DFT results

Compound & Symmetry & System & Theory & Remark & Result \\
\hline
Co2VY2 & Immm, No. 71 & - & PBEsol & - & density of states within about 0.2 eV of the Fermi level 1.126 states/eV per atom \\
Ga4CoMn3 & P4/mmm, No. 123 & - & PBEsol & - & density of states within about 0.2 eV of the Fermi level 0.449 states/eV per atom; spin polarisation near the Fermi level -23.76 %; largest spin moment on one atom 2.451 μB; magnetocrystalline anisotropy (positive for an easy axis) 0.146 meV/atom; magnetocrystalline anisotropy per volume (positive for an easy axis) 1.877 MJ/m³; orbital moment of the most magnetic element 0.023 μB \\
Zr2Al3 & Fdd2 & - & HSE12s & - & density of states within about 0.2 eV of the Fermi level 0.425 states/eV per atom \\
AgCuPd6Fe2 & Cm, No. 8 & - & PBEsol+SOC & - & density of states within about 0.2 eV of the Fermi level 0.712 states/eV per atom; largest spin moment on one atom 3.043 μB; largest orbital moment on one atom, in size 0.048 μB \\
Cu3Zr5 & P4/mmm, No. 123 & (001) biaxial strain, ε = +1.5% & MS-PBEl & - & density of states within about 0.2 eV of the Fermi level 0.895 states/eV per atom; energy relative to the unstrained cell 3.550 meV/atom; mean in-plane stress, positive in tension 2.101 GPa \\
Ni3La2 & Cmce, No. 64 & -1% strain applied along the [001] axis & PBEsol & - & density of states within about 0.2 eV of the Fermi level 0.845 states/eV per atom; energy relative to the unstrained cell 0.280 meV/atom; uniaxial stress, positive in tension -0.386 GPa \\
InZn2As2 & I4/mmm, No. 139 & - & r2SCAN-L & - & density of states within about 0.2 eV of the Fermi level 0.342 states/eV per atom \\
Co2PtPdNi4 & Pmm2 & - & PBEsol & - & density of states within about 0.2 eV of the Fermi level 1.442 states/eV per atom; spin polarisation near the Fermi level -74.70 %; largest spin moment on one atom 1.792 μB \\
PbNi2V & P2_1/m, No. 11 & - & BEEF-vdW & - & density of states within about 0.2 eV of the Fermi level 1.022 states/eV per atom \\
GaAg2Ca3 & P4/mmm, No. 123 & - & HSE06 & - & density of states within about 0.2 eV of the Fermi level 0.568 states/eV per atom; shear modulus (Hill average) 19.59 GPa; Young's modulus (Hill average) 49.65 GPa; elastic constant C13 28.60 GPa; elastic constant C44 26.79 GPa; Poisson's ratio (Hill average) 0.267 \\
ZnNi3La2Sb4 & P-4m2, No. 115 & +1% strain applied along the [110] axis & BLYP & doubtful: the average over energy may be far from the value at the Fermi level itself, and can even change the other way & density of states within about 0.2 eV of the Fermi level 0.410 states/eV per atom \\
La2Pd2Tl & P4/mbm & at 4.5 GPa & v2-sregTM & doubtful & density of states within about 0.2 eV of the Fermi level 0.541 states/eV per atom \\
titanium monoboride (TiB) & Pnma, No. 62 & under uniaxial strain of +4.5% in the [100] direction, other dimensions fixed & AM05 & - & density of states within about 0.2 eV of the Fermi level 0.526 states/eV per atom \\
hexagonal ZrO & P-62m & at 5 GPa & TPSS & - & density of states within about 0.2 eV of the Fermi level 0.037 states/eV per atom \\
CeMn3B2 & P6/mmm & - & PBEsol+SOC & - & density of states within about 0.2 eV of the Fermi level 1.069 states/eV per atom; largest spin moment on one atom 1.444 μB; largest orbital moment on one atom, in size 0.034 μB \\
Ag5Al4 & Immm & - & LAK & - & density of states within about 0.2 eV of the Fermi level 0.325 states/eV per atom \\
L1₂-ordered AgPt3 & - & under uniaxial strain of +1% in the [110] direction, other dimensions fixed & PBEsol & doubtful & density of states within about 0.2 eV of the Fermi level 0.929 states/eV per atom \\
Sn4Au2Ni & C2/m, No. 12 & - & PBEsol & - & density of states within about 0.2 eV of the Fermi level 0.385 states/eV per atom \\
Au4Ti & I4/m, No. 87 & - & WC & - & density of states within about 0.2 eV of the Fermi level 0.704 states/eV per atom \\
PdRhV6 & Pm-3, No. 200 & - & optB88-vdW & - & density of states within about 0.2 eV of the Fermi level 1.225 states/eV per atom \\
Rh7Au & Fm-3m & - & HSE06 & - & density of states within about 0.2 eV of the Fermi level 1.077 states/eV per atom; shear modulus (Hill average) 122.3 GPa; Young's modulus (Hill average) 318.3 GPa; elastic constant C11 400.8 GPa; elastic constant C12 199.3 GPa; elastic constant C44 139.3 GPa \\
Ni3PtFe2Re4 & P4mm, No. 99 & - & PBEsol & - & density of states within about 0.2 eV of the Fermi level 1.028 states/eV per atom; spin polarisation near the Fermi level 9.39 %; largest spin moment on one atom 2.001 μB \\
Ta2CoB2 & Immm & - & mBEEF & - & density of states within about 0.2 eV of the Fermi level 0.537 states/eV per atom \\
Al3Pt2 & P-3m1, No. 164 & +2% strain applied along the [11-20] axis & PBEsol & - & density of states within about 0.2 eV of the Fermi level 0.177 states/eV per atom; energy relative to the unstrained cell 3.696 meV/atom; uniaxial stress, positive in tension 3.967 GPa \\